DFT results

crystal  symmetry  functional  result
cubic UCaBa<sub>2</sub>O<sub>6</sub>  Fm-3m, #225  DFT-PBEsol  lowest optical phonon at the zone centre (negative if imaginary) -153.8 cm⁻¹; mean electronic relative permittivity 4.319; long-wavelength refractive index (mean over directions) 2.078; birefringence (extraordinary less ordinary index) 0.000
Co2Ag2CuNi  C2/m  DFT-PBEsol  lowest optical phonon at the zone centre (negative if imaginary) 39.06 cm⁻¹